Computed values

CoNi4Pt3 (Imm2, orthorhombic) / PET-OMat-S (machine-learned potential) / G_Hill: 86.32 GPa / E_Hill: 226.7 GPa / Poisson's ratio (Voigt–Reuss–Hill average): 0.313 / longitudinal acoustic velocity (polycrystalline average): 4.704 km/s / transverse elastic wave velocity in the polycrystal: 2.455 km/s / θ_D^el: 350.2 K
Cd3I3Sb (Pm, monoclinic) / BLYP / G_Hill: 5.24 GPa / E_Hill: 13.65 GPa / Poisson's ratio (Voigt–Reuss–Hill average): 0.303 / longitudinal acoustic velocity (polycrystalline average): 2.090 km/s / transverse elastic wave velocity in the polycrystal: 1.111 km/s